Simulation summary

crystal	symmetry	system	method	remark	result
bixbyite In2O3	Ia-3, cubic	H_i–F_i pair, charge 0, C1 symmetry, local vibrational mode: the 5th highest of 6, mostly of atoms other than the defect's H and F	r2SCAN	may lie within the host's longitudinal optical band	mode kinetic energy fraction on O at 2.51 Å from the defect's F 0.52; mode KE fraction on one nearby O 0.16
aqueous cleavage of the Si-O bond of Si(CH=CH2)(OH)2-OSiH3 (a cluster model of a low-k film or a silane's monolayer) by acid hydrolysis with H3O⁺	-	extra explicit waters: 3, etchant: 1 M, mechanism: associative	PBE0-D3(BJ)/SMD//B3LYP-D4	this method missed its lab check; probably too high, as the hydronium must stay beside the bond	relative Gibbs energy of the pre-reactive complex (25 °C, separated reactants as zero) 27.1 kJ/mol; relative Gibbs free energy of TS1 (Si-O bond forming and 2 H transfers, 25 °C, separated reactants set to zero) 86.8 kJ/mol; Gibbs free energy of the intermediate (adduct) relative to the separated reactants at 25 °C 84.7 kJ/mol; Gibbs free energy of the product complex relative to the separated reactants at 25 °C 40.9 kJ/mol
gaseous RuI2(CO)4	-	name: tetracarbonyldiiodoruthenium	ωB97M-V//ωB97X-D3(BJ)	not checked against measurements	vertical ionization energy 8.46 eV; adiabatic ionization energy (rearranged cation) 8.03 eV; adiabatic electron affinity for forming the anion as weakly bound fragments 1.71 eV
CH2CO* → CH2* + CO* on Ru(0001)	-	-	r2SCAN+rVV10//rev-vdW-DF2	the same calculation in rev-vdW-DF2 missed its lab check; no saddle, as the path falls straight to the products	E_max(proposed path) − E(adsorbed reactant) 0.43 eV; maximum energy along the proposed reaction path, relative to the gas-phase reactant -1.92 eV
amorphous In-Ga-Zn oxide (In:Ga:Zn = 5:1:3)	-	In atom (bonded to 5 O; 3.78 Å from the defect) at interstitial H (charge -1; as H on metal; nearest metals In at 1.9 Å, In at 2.1 Å, Ga at 2.2 Å, Zn at 3.0 Å and Zn at 3.1 Å)	r2SCAN	not checked against measurements; a learned potential made the glass; usually not the lowest form at this charge; without the cell's charged background, about 0.2 eV higher per unit of positive charge; with the core hole its sign may differ	initial-state ΔBE(In 1s) vs. the In mean in the defect-free film 0.39 eV; initial-state ΔBE(In 1s) vs. the same atom without the defect -0.11 eV
one Pt atom on substrate-free monolayer 1H-MoTe2 with an isolated O_Te point defect in the top Te sublayer	-	-	HSE06+rVV10 on r2SCAN+rVV10 geometries	the same calculation in r2SCAN+rVV10 missed its lab check	binding energy at the most stable site, relative to the free atom (positive = bound) 4.12 eV; transition-state energy for penetration relative to the free atom -2.60 eV; energy at the global minimum site vs. adatom on the pristine sheet -0.61 eV; energy change from an adatom on the pristine sheet to the transition state for crossing the sheet 0.90 eV
ZrIrSi	Pnma	r2SCAN structure, axes b < a < c	HSE06 + Boltzmann transport with a constant relaxation time	the same calculation in r2SCAN missed its lab check on Hall coefficients for a constant mean free path; the mean Hall coefficient's sign depends on the scattering that is assumed	ordinary RH at 295 K (H ∥ a, low-field limit, negative if electron-like) -0.308 ×10⁻¹⁰ m³/C; weak-field ordinary Hall coefficient at 295 K with the magnetic field along the b axis 1.21 ×10⁻¹⁰ m³/C; normal Hall coefficient at 295 K in a weak magnetic field parallel to c (negative for n-type conduction) -2.76 ×10⁻¹⁰ m³/C; ordinary Hall effect (OHE) coefficient averaged over orientations at 295 K (weak field, negative for electrons) -0.620 ×10⁻¹⁰ m³/C
amorphous indium gallium zinc oxide (In:Ga:Zn = 1:1:2 in atomic ratio) with interstitial chlorine	-	Fermi energy at EC, chemical potential set by ½Cl2	HSE06	a learned potential made the glass; not checked against measurements	formation energy standard deviation among defect sites, charge -1 0.30 eV